Calculations on WPt5 (#189) ([1-100] axis strained uniaxially by +1%) with LDA yield a density of states N(E) averaged over approximately EF ± 0.2 eV of 1.100 states/eV per atom.
Calculations on PdTeSe (#31) with LDA yield a density of states N(E) averaged over approximately EF ± 0.2 eV of 0.527 states/eV per atom.
Calculations on palladium monoselenide (PdSe) (#131) (under 3 GPa pressure) with vdW-DF3-opt1 yield a density of states N(E) averaged over approximately EF ± 0.2 eV of 0.319 states/eV per atom and an average band velocity magnitude at EF of 2.755 10⁵ m/s.
With HSE06, we obtain for CaAl3Zn (#107) a density of states N(E) averaged over approximately EF ± 0.2 eV of 0.173 states/eV per atom.
With vdW-DF3-opt1, we obtain for Sr2AuSb (P4/mmm) a density of states N(E) averaged over approximately EF ± 0.2 eV of 0.313 states/eV per atom and an average band velocity magnitude at EF of 6.133 10⁵ m/s.
With LDA, we obtain for In2Al2NSb3 (P3m1) a density of states N(E) averaged over approximately EF ± 0.2 eV of 0.161 states/eV per atom.
Calculations on ScAlRh2 (Fm-3m) (on the lattice of ScZrRh2) with mBEEF yield a density of states N(E) averaged over approximately EF ± 0.2 eV of 0.197 states/eV per atom and an average band velocity magnitude at EF of 4.587 10⁵ m/s.
With PBEsol, we obtain for Ti2Ru3Al (#123) a density of states N(E) averaged over approximately EF ± 0.2 eV of 0.434 states/eV per atom, a direction-averaged Drude plasma frequency of 4.972 eV, a basal-plane Drude plasma energy ħω_p of 5.013 eV, a free-carrier plasma energy in the c direction of 4.890 eV, a bulk resistivity × MFP, directional mean of 11.67 10⁻¹⁶ Ω m² and a basal-plane resistivity scaling figure of merit (ρ0λ) of 13.36 10⁻¹⁶ Ω m².
Calculations on Fe3Ag3O4 (#166) (cell parameters taken from Ag3Au3O4) with HSE06 yield a density of states N(E) averaged over approximately EF ± 0.2 eV of 0.183 states/eV per atom, a degree of spin polarisation around EF of -99.81 % and a maximum site-projected spin moment of 3.270 μ_B.
With vdW-DF2, we obtain for Cu3Si2 (R-3m) (+3.38% shear strain between [0001] and [1-100]) a density of states N(E) averaged over approximately EF ± 0.2 eV of 0.312 states/eV per atom, a total energy per atom referenced to zero strain of 1.962 meV atom⁻¹ and a shear stress σs of 1.347 GPa.
With r2SCAN, we obtain for Sc3Au2Zn (P4/mmm) a density of states N(E) averaged over approximately EF ± 0.2 eV of 0.649 states/eV per atom, a GH of 43.79 GPa, a Young's modulus (Voigt–Reuss–Hill average) of 114.9 GPa, a C11 of 141.0 GPa, a C12 of 83.47 GPa and a C13 of 84.37 GPa.
Calculations on SnMoS4 (#8) (cell parameters taken from SnMoSe4) with r2SCAN yield a density of states N(E) averaged over approximately EF ± 0.2 eV of 0.296 states/eV per atom.
Calculations on Ti6Ga2C (#123) with HSE06 yield a density of states N(E) averaged over approximately EF ± 0.2 eV of 0.636 states/eV per atom, a GH of 88.09 GPa, a Young's modulus (Voigt–Reuss–Hill average) of 220.2 GPa, a C11 of 277.9 GPa, a C12 of 85.31 GPa and a C13 of 95.74 GPa.
Calculations on Sc4As3S (#65) with MS0 yield a density of states N(E) averaged over approximately EF ± 0.2 eV of 0.219 states/eV per atom.
With WC, we obtain for Ta5Cu (Cmmm) a density of states N(E) averaged over approximately EF ± 0.2 eV of 0.712 states/eV per atom.
Calculations on LaMg (#74) with r2SCAN yield a density of states N(E) averaged over approximately EF ± 0.2 eV of 0.849 states/eV per atom, an average band velocity magnitude at EF of 3.678 10⁵ m/s, a direction-averaged Drude plasma frequency of 3.506 eV and a bulk resistivity × MFP, directional mean of 17.92 10⁻¹⁶ Ω m².
Calculations on Fe2Ga3 (P-3m1) with HSEsol yield a density of states N(E) averaged over approximately EF ± 0.2 eV of 0.175 states/eV per atom, a degree of spin polarisation around EF of -5.20 % and a maximum site-projected spin moment of 2.763 μ_B.
Calculations on CaAg4P2 (Cmmm) (at 10 GPa) with HISS yield a density of states N(E) averaged over approximately EF ± 0.2 eV of 0.161 states/eV per atom.
With PBEsol, we obtain for SrRuCuSi2 (#119) a density of states N(E) averaged over approximately EF ± 0.2 eV of 0.599 states/eV per atom, a direction-averaged Drude plasma frequency of 4.201 eV, a basal-plane Drude plasma energy ħω_p of 4.505 eV, a free-carrier plasma energy in the c direction of 3.513 eV, a bulk resistivity × MFP, directional mean of 12.83 10⁻¹⁶ Ω m² and a basal-plane resistivity scaling figure of merit (ρ0λ) of 10.97 10⁻¹⁶ Ω m².
Calculations on TiGe (#123) with r2SCAN yield a density of states N(E) averaged over approximately EF ± 0.2 eV of 0.670 states/eV per atom.
Calculations on Hf3TaN4 (#25) ([100] axis strained uniaxially by +1.5%) with PBEsol yield a density of states N(E) averaged over approximately EF ± 0.2 eV of 0.305 states/eV per atom, a total energy per atom referenced to zero strain of 3.828 meV atom⁻¹ and a uniaxial stress σ (positive in tension) of 7.297 GPa.
Calculations on ScZr4TaSi4 (#83) with PBEsol yield a density of states N(E) averaged over approximately EF ± 0.2 eV of 0.802 states/eV per atom, a GH of 95.29 GPa, a Young's modulus (Voigt–Reuss–Hill average) of 234.6 GPa, a C11 of 278.2 GPa, a C12 of 81.15 GPa and a C13 of 95.87 GPa.
Calculations on ScHf4N4 (I4/m) with HISS yield a density of states N(E) averaged over approximately EF ± 0.2 eV of 0.268 states/eV per atom.
Calculations on TiVGe2Si2 (#5) (cell parameters taken from TiNbGe2Si2) with HSE06 yield a density of states N(E) averaged over approximately EF ± 0.2 eV of 0.281 states/eV per atom.